R3m NiS(11-20) on I4/mmm Ba2ZnN2(001) by r2SCAN+rVV10 -> shortest film–substrate distance 3.17 angstrom, interface dipole barrier 4.03 eV